Computed values

| Crystal | Symmetry | Case | Functional | Remark | Result |
|---|---|---|---|---|---|
| CuTh2 | - | thin (101)-oriented layer, ~9 Å thick, outermost Cu replaced by Ag | PBEsol | - | work function φ 3.5 eV |
| B2 cobalt aluminide | - | neutral Al(Co) center, supercell of 32 atoms | PBE | - | average DOS within approximately ±0.4 eV of the Fermi level 0.494 states/eV per atom; spin polarisation of the electronic states near the Fermi level 6.07 %; highest spin magnetic moment among all atomic sites 0.099 μ_B |
| Mo2WS6 | - | neutral V(S) center in a sheet, supercell of 36 atoms | HSE06@PBE | - | ionization potential 6.0 eV |
| LiSbTe2(11-20) slab | No. 166 | 8.5-Å-thick slab | LDA | doubtful: it includes the strain energy of another functional's geometry | specific surface energy 0.4 J/m2 |
| Hf2SSe2Te | No. 6 | neutral V(Se) center (site 1 of 2), 24-site supercell, all Δμ = 0 relative to the elemental phases | PET-OMAD-S (machine-learned potential) | doubtful: it includes the strain energy of another functional's geometry | formation energy 2.8 eV |
| Ta2ScLaO8 | No. 1 | P(O) center (site 3 of 8), 1 of 16 replaced | LDA | - | computed largest spacing between adjacent energy levels near the Fermi level 1.491 eV; computed HOMO-LUMO gap 0.257 eV |
| Al3GaP2Sb2(11-20) slab | No. 160 | 4.2-Å-thick slab | PBE | - | computed E_gap 1.7 eV |
| Mg4Zn2S3Te3 | Cm | - | r2SCAN | - | atomic volume 27 Å³ per atom |